With DD-PBE0 on HSE06 geometries, we obtain for a vacancy–Mn defect pair (V_Ga–Mn_Ga) in wurtzite GaN (charge +2, spin 5/2, about Cs symmetry, nucleus: Ga with 4 N at 1.93 to 1.94 Å, 4.53 Å from the atom with the most spin, mean of 2 alike) (remark: a state with opposed spins is lower; the ground state is unsure) a quadrupole coupling eQVzz/h of ⁶⁹Ga of 9.90 MHz and a net spin on the atom (in its Voronoi cell) of -0.003 electrons.
Calculations on a Cl–Be defect pair (Cl_O–Be_Ga) in β-Ga₂O₃ (charge +1, spin 1/2, on the Ga site with 4 O at a mean 1.84 Å and the O site with 3 Ga at a mean 1.91 Å, about C1 symmetry, nucleus: Ga with 4 O at 1.81 to 1.89 Å, 3.16 Å from the atom with the most spin) with DD-PBE0 on HSE06 geometries yield a quadrupole coupling eQVzz/h of ⁶⁹Ga of 25.0 MHz and a net spin on the atom (in its Voronoi cell) of -0.003 electrons.
Calculations on N on O's site next to N on O's site in InGaZnO4 (space group P2/m) (Ga and Zn ordered in rows, charge -1, spin 1/2, on the O site with 2 Ga and 2 Zn at a mean 2.03 Å and the O site with 2 Ga and 2 Zn at a mean 2.03 Å, about C1 symmetry, nucleus: Ga with 4 O at 1.87 to 2.19 Å and 1 N at 1.91 Å, 1.91 Å from the atom with the most spin) with PBEsol on HSE06 geometries yield a quadrupole coupling eQVzz/h of ⁶⁹Ga of -21.4 MHz and a net spin on the atom (in its Voronoi cell) of -0.004 electrons.